Formula & Symmetry & System & Functional & Remark & Result & lab value \\
\hline
monoclinic CsThS2F & P21/m & (010) facet, slab thickness = 10.4 Å & DFT (PBEsol) & - & ionization potential 4.4 eV & - \\
orthorhombic Y4Zn3Al & Pmmm & - & SG4 & - & density of states within about 0.4 eV of the Fermi level 0.790 states/eV per atom & - \\
BaPdGe3 & - & (100) film, about 9 Å thick & DFT (PBEsol) & - & work function 3.8 eV & - \\
orthorhombic Cu3Ge & - & (100) facet, slab thickness = 8.3 Å & WC & doubtful: it includes the strain energy of another functional's geometry & surface energy 1.1 J/m² & - \\
La2Rh2Zn & - & (001) surface slab, ca. 12 Å thick, in the ordered crystal's own setting & hybrid DFT (HSE06) & - & density of states within about 0.2 eV of the Fermi level 0.483 states/eV per atom & - \\
triclinic Cu3AgPb2Te6 & P1 & - & PET-MAD-S 1.6 (machine-learned potential) & - & energy of formation -0.1 eV per atom & - \\
triclinic Sb2SnSe5 & P1 & neutral antimony-site vacancy (V_Sb) (site 1 of 2), 32 atoms per supercell & HSE06+D3(BJ) & - & calculated gap between filled and empty levels 1.049 eV; net spin moment of the cell 1 μB; largest spin moment on one atom 0.375 μB & - \\
trigonal La4Au2Ag3 & P-3m1 & - & DFT (r2SCAN) & - & density of states within about 0.4 eV of the Fermi level 0.707 states/eV per atom & - \\
monoclinic KYSiSe4 & P21 & - & MACE-MPA-0 (machine-learned potential) & - & volume 29 Å³ per atom & - \\
Sr2Sb2Te & I4/mmm & (100) surface, 8.6 Å film & hybrid DFT (HSE06) & - & calculated smallest direct gap 0.896 eV & - \\
cubic WNiAl2 & Fm-3m & copper on the nickel site (Cu_Ni), 1/8 substitution & TM & doubtful: it includes the strain energy of another functional's geometry & substitution energy 0.6 eV & - \\
tetragonal HfMoO4 & I41/amd & (110) facet, slab thickness = 7.0 Å & r2SCAN+D3(BJ)-ATM & - & ionization potential 4.1 eV & - \\
tetragonal Al2BAs3 & I-4m2 & (100) facet, slab thickness = 7.5 Å & DFT (PBEsol) & - & surface energy 0.8 J/m² & - \\
TiCu8 & I4/mmm & - & DFT (r2SCAN) & - & calculated band gap 0.0 eV & - \\
As2Se3 & - & sulfur on the selenium site (S_Se) (3-fold site) in a sheet, 1/27 substitution & DFT (r2SCAN) & - & lattice constant a 3.768 Å; height between the outermost atoms 6.525 Å; mean distance from the doped site to its 3 nearest neighbours 2.491 Å; change in area per atom -0.325 % & - \\
rhombohedral Sc3RhPt3 & R-3 & palladium on the rhodium site (Pd_Rh) (14-fold site), 1/4 substitution & r2SCAN+rVV10 & - & density of states within about 0.4 eV of the Fermi level 0.469 states/eV per atom & - \\
InNbO4 & P2/c & (010) surface, 17.4 Å film & DFT (PBEsol) & - & electron affinity 3.8 eV & - \\
SrZnGa2Sn & Imm2 & (100) surface, 8.9 Å film & rMS-RPBEl & doubtful: it includes the strain energy of another functional's geometry & surface energy 0.5 J/m² & - \\
monoclinic Sn4GeS5Se5 & Cm & atomically thin sheet, 2 ML & vdW-DF3-opt1 & doubtful & electron affinity 6.0 eV & - \\
BaHAt & P4/nmm & neutral Ba interstitial, 24-atom cell, from the pure elements & DFT (PBEsol) & doubtful & defect formation energy 4.2 eV & - \\
ScCuGe & P31m & Sn substituting for Ge (next to 3 Cu and 6 Sc), 1 in 9 & HSE12s & - & density of states within about 0.4 eV of the Fermi level 0.129 states/eV per atom & - \\
tetragonal TaRuCu2 & I4/mmm & (100) facet, slab thickness = 9.1 Å & DFT (LDA) & - & density of states within about 0.2 eV of the Fermi level 0.588 states/eV per atom & - \\
monoclinic La2Ni4Sb2CN & C2/m & - & HSE03 & - & density of states within about 0.4 eV of the Fermi level 0.445 states/eV per atom; energy of mixing from LaNi2SbN and LaNi2SbC in the Cmcm structure -1.776 meV/atom & - \\
Co3NiCu6 & C2 & - & DFT (r2SCAN) & - & density 9.172 g/cm³; mean distance to the nearest neighbour 2.455 Å; lattice constant a 4.302 Å; lattice constant b 12.70 Å; lattice constant c 4.304 Å; β of the conventional cell 108.2 ° & - \\
α-NbO2 & I41/a & - & DFT (r2SCAN) & - & lattice constant a 13.73 Å; lattice constant c 5.990 Å & a = 13.68, c = 5.97 Å (tetragonal) \\
bct Sn & I4/mmm & (101) facet, slab thickness = 12.8 Å & MVS & doubtful & work function 4.2 eV & Sn (phase not stated): work function 4.42 eV (relatively uncertain value, contact potential difference) \\
orthorhombic CoIr2Cu3Al3 & Fmm2 & - & PET-OMat-S (machine-learned potential) & - & shear modulus (Hill average) 70.02 GPa; Young's modulus (Hill average) 184.7 GPa; highest zone-centre vibration of the computed cell 375.7 cm⁻¹; energy of mixing from CoCuAl and IrCuAl in the I4mm structure 1.813 meV/atom; Poisson's ratio (Hill average) 0.319; longitudinal speed of sound in a polycrystal 5.085 km/s & - \\
ScIrO4 & P21/c & (001) surface, 10.5 Å film & DFT (r2SCAN) & - & density of states within about 0.2 eV of the Fermi level 0.574 states/eV per atom & - \\
orthorhombic Be2Ag4SiGeTe8 & Amm2 & - & PET-OMat-S (machine-learned potential) & - & transverse speed of sound in a polycrystal 1.695 km/s; elastic Debye temperature 183.9 K & - \\
monoclinic Hg3Zn2Te5 & C2 & gallium on the mercury site (Ga_Hg) (site 2 of 2), 1/9 substitution & DFT (PBEsol) & - & substitution energy 0.4 eV & - \\
cubic NaSrAs & F-43m & - & MACE-MPA-0 (machine-learned potential) & - & longitudinal speed of sound in a polycrystal 4.002 km/s; transverse speed of sound in a polycrystal 2.234 km/s; elastic Debye temperature 236.8 K & - \\
rhombohedral SnPS3 & R-3 & atomically thin sheet, 3 ML & DFT (LDA) & - & hole mass (harmonic mean over directions) 0.524 m_e & - \\